Computed values

Crystal & System & Functional & Remark & ⁷⁵As principal hyperfine coupling constant of smallest magnitude [MHz] & Intermediate-magnitude principal value of the ⁷⁵As hyperfine tensor [MHz] & Largest-magnitude principal value of the ⁷⁵As hyperfine tensor [MHz] \\
\hline
GaAs & N-H pair (N_As–H_i), charge 0, spin 1/2, about C3v symmetry, nucleus: As with 4 Ga at 2.45 to 2.46 Å, 10.3 Å from the atom with the most spin, mean of 3 alike & HSE06 & the isotropic part lacks core polarization; in a test radical the isotropic part was over 25% off the all-electron value & 6.04 & 6.28 & 6.85 \\